Calculations on MgIn2SiN4 (I-42m) with HSE12 yield a theoretical smallest direct gap of 3.037 eV.

Calculations on Ag2ClI (P3m1, trigonal) with PET-OMAD-S (machine-learned potential) yield a cell volume per atom of 30 Å^3/atom.

With BLYP, we obtain for high tridymite (SiO2) ([1-100], [0001] shear strain component = +1.2%) a theoretical bandgap of 5.5 eV. Experiment gives unstrained SiO2 (amorphous, fused silica) a band gap of 9.0 eV (298 K).

Calculations on AlW5 (C2/m, monoclinic) with PBEsol yield a near-Fermi-level density of states (DOS, window half-width ≈ 0.2 eV) of 0.534 states/eV per atom, a polycrystalline shear modulus in the Voigt-Reuss-Hill approximation of 127.7 GPa, a Hill Young's modulus EH of 331.4 GPa, a Poisson's ratio (Voigt–Reuss–Hill average) of 0.297, an aggregate compressional wave velocity VP of 5.122 km s⁻¹ and a transverse sound velocity vt of the polycrystalline aggregate of 2.750 km s⁻¹.

With optB88-vdW, we obtain for La2O3 (Pnma) a theoretical bandgap of 2.5 eV. In experiments on La2O3 (P-3m1), the band gap is 6.0 eV.

Calculations on double perovskite La2MgGeO6 (-3% (0001) biaxial strain, out-of-plane dimension fixed) with PBEsol (remark: doubtful: two programs disagree under PBEsol) yield an elastic strain energy of 28.98 meV/atom.

With HSE06, we obtain for Zn4Cd3SSe6 (Cm, monoclinic) (+0.75% uniaxial deformation along [010]) a distance from selenium to the furthest atom in its first coordination sphere of 2.654 Å and a strain averaged over the two transverse directions of -0.230 %.

With OFR2, we obtain for Al2InC (P63/mmc, hexagonal) (at a pressure of 6 GPa) a cell volume per atom of 14 Å^3/atom.

With SevenNet-l3i5 (machine-learned potential), we obtain for Tl2PdF3I (Amm2) a formation enthalpy of -1.3 eV/atom.

With PBEsol, we obtain for LuHfZr2N4 (P2/m) a cell volume per atom of 12 Å^3/atom.

With HSE12, we obtain for NaAgO2 (Pmmm) an electron band mass of 0.59 m0.

With WC, we obtain for PtAgRbF6 (P312, trigonal) (remark: doubtful: it includes the strain energy of another functional's geometry) a formation enthalpy of -1.7 eV/atom.